Task: estimate the GGA-PBEsol result for H1 I1 O1 Sr1 [P6_3mc, No. 186] (-3% biaxial strain in the (0001) plane, other dimensions held) (remark: without LO-TO splitting).
Answer: highest-frequency Γ mode without LO–TO splitting 3549 cm⁻¹

Q: What does GGA-PBEsol give for Br6 K1 Sn2 Tl1 [R3, No. 146]?
A: The lowest optical phonon frequency at Γ (imaginary shown as negative) is 33.64 cm⁻¹.

Q: What does HSE06 hybrid DFT give for Al1 As3 B2 [I-4m2, No. 119]?
A: The theoretical band gap Eg is 1.4 eV.

Q: What does TASK give for TlGeSbI6 [P312]?
A: The theoretical smallest direct gap is 2.502 eV.

Task: estimate the MACE-MPA-0 (machine-learned potential) result for Ta2SiP3 [P-4m2].
Answer: elastic modulus C44 78.44 GPa, Voigt-Reuss-Hill Poisson ratio ν_VRH 0.281, vL (polycrystal) 5.437 km s⁻¹, speed of sound (shear waves, polycrystal) 2.999 km s⁻¹ and Debye temperature (elastic) 406.4 K

Task: estimate the PBEsol+U result for F6 Fe1 Li1 [P312, No. 149].
Answer: max. atomic spin moment ms 2.688 Bohr magnetons

Q: What does GLLB-SC give for strontium nitride hydride [P-3m1, No. 164] (on the lattice of Ba2NH)?
A: The theoretical band gap Eg is 3.8 eV.

Q: What does LDA (VWN) give for Au4 V1 [I4/mmm, No. 139] (-3% biaxial strain in the (001) plane)?
A: The average DOS within approximately ±0.2 eV of the Fermi level is 0.588 states/eV per atom.